DFT results

Formula & Symmetry & Case & experimental value & Method & Work function Φ [eV] \\
\hline
orthorhombic PdO2 & Pnnm & (110) surface & - & DFT-r2SCAN & 7.53 \\
CaPaRu2 & Fm-3m & (110) surface & - & DFT-r2SCAN & 3.18 \\
tetragonal ThRhBC & P4/nmm & (111) surface & - & DFT-r2SCAN & 3.41 \\
tetragonal CaRh2Ge2 & I4/mmm & (103) surface & - & DFT-r2SCAN & 4.07 \\
hexagonal ThBe2 & P6/mmm & (11-20) surface & - & DFT-r2SCAN & 3.29 \\
tetragonal LaIrAs & I4_1md & (110) surface & - & r²SCAN+rVV10 & 3.63 \\
cubic La3Tl & Pm-3m & (110) surface & - & DFT-PBE & 2.82 \\
Pa9Sc & P4/nmm & (001) surface & - & DFT-r2SCAN & 3.14 \\
β-La & - & (111) surface & La (P63/mmc): work function = 3.3 eV (thermal work function) & DFT-PBE & 3.17 \\
BaLa3 & Pm-3m & (110) surface & - & DFT-PBE & 2.94 \\
hexagonal BaLaCu4 & P6/mmm & (0001) surface & - & DFT-r2SCAN & 2.04 \\
tetragonal BaMg2Pt2 & I4/mmm & (112) surface & - & DFT-r2SCAN & 3.29 \\
orthorhombic Ca3Al2Ge2 & Immm & (010) surface & - & DFT-PBE & 2.24 \\
δ-YH2 & Fm-3m & (111) surface & - & r²SCAN+rVV10 & 2.90 \\
tetragonal IrB2 & I4/mmm & (114) surface & - & r²SCAN+rVV10 & 4.29 \\
hexagonal MoH2 & P6_3mc & (11-20) surface & - & r²SCAN+rVV10 & 4.22 \\